Computed values

With PET-MAD-S 1.6 (machine-learned potential), we obtain for In3BN4 (space group Cm) (remark: without LO-TO splitting) a highest Γ-point phonon frequency of 912 cm-1.